Simulation summary

A surface Ru atom (bonded to 9 Ru, and to C of the adsorbate; 0.1 Å above the adsorbate-free surface's top heavy atom) beside reacted EtI (split into C2H5 (on Ru) and I (on Ru)) on clean Ru(0001) (surface concentration Γ = 0.99 nm⁻²) was studied in r2SCAN on r2SCAN+rVV10 geometries (remark: other products may be lower), where its ground-state QTAIM charge of Ru equals 0.10 e and its atoms-in-molecules (AIM) charge on Ru with the core vacancy present and its charge counted equals -0.21 e.